## (110) zinc-blende CdTe surface, 11.7 Å slab
RPBE+D3 results
remark: doubtful: it includes the strain energy of another functional's geometry
surface energy: 0.36 J/m^2

## ZrSiC2 (P3m1, no. 156), boron at the carbon position (site 2 of 6), 1 in every 24 substituted
hybrid DFT (HSE06) results
calculated largest E_g near the Fermi energy: 0.619 eV
calculated electronic gap between occupied and empty levels: 0.000 eV
net μ_spin per cell: 1 μB
largest local magnetic moment (spin contribution): 0.232 μB

## In2CuLiTe4 (I-4, no. 82)
hybrid DFT (HSE06) results
remark: doubtful: it includes the strain energy of another functional's geometry
mixing enthalpy with respect to I-42d CuInTe2 and I-42d LiInTe2: 4.569 meV per atom

## In2Ge2O7 (Fd-3m, no. 227), neutral oxygen self-interstitial, 44-atom supercell, elemental reference states
MACE-MPA-0 (machine-learned potential) results
defect formation enthalpy ΔH_f: 2.01 eV

## (100) ferroelectric orthorhombic ZrO2 surface, 8.0 Å slab
RPBE results
remark: doubtful: the cells may differ in a second way, such as a distortion that only some of them made, so their differences needn't come from the stated change
CBM depth below vacuum: 3.11 eV
measured: ZrO2 (phase not stated): electron affinity 2.5 eV

## Mn2OS (R-3m, no. 166), neutral oxygen vacancy defect, supercell of 28 atoms
DFT (LDA) results
remark: not the ground state
density of states N(E) averaged over approximately E_F ± 0.4 eV: 0.590 states/eV per atom
degree of spin polarisation around E_F: -2.29 %
net μ_spin per cell: 56.94 μB
largest local magnetic moment (spin contribution): 4.197 μB

## Cs2HF (R-3m, no. 166)
PET-MAD-S 1.6 (machine-learned potential) results
Hill shear modulus: 8.84 GPa
polycrystalline Young's modulus (Hill): 22.22 GPa
elastic modulus C11: 26.07 GPa
elastic modulus C12: 7.89 GPa
elastic modulus C13: 11.75 GPa
elastic modulus C33: 22.36 GPa

## Ti2NCl (P-3m1)
MACE-MPA-0 (machine-learned potential) results
remark: doubtful: it relaxed to a cell whose proportions differ from the given one's by over 8%
V/N: 12.9 Å^3/atom

## (010) Sn2STe surface (Cm, no. 8), 4.3 Å slab
PET-OMat-S (machine-learned potential) results
surface energy: 0.12 J/m^2

## InGaS2 (P-3m1), sheet, 1 layer
HSEsol results
remark: doubtful
CBM depth below vacuum: 3.94 eV

## (110) Ni2Co3Ru surface (Pmmm, no. 47), 8.1 Å slab
DFT (LDA) results
magnetic moment: 0.92 μB/atom

## La2SSe2 (P-6m2, no. 187)
PET-MAD-S 1.6 (machine-learned potential) results
Hill shear modulus: 10.01 GPa
polycrystalline Young's modulus (Hill): 28.02 GPa
elastic modulus C11: 68.00 GPa
elastic modulus C12: 61.28 GPa
elastic modulus C13: 13.49 GPa
elastic modulus C33: 106.1 GPa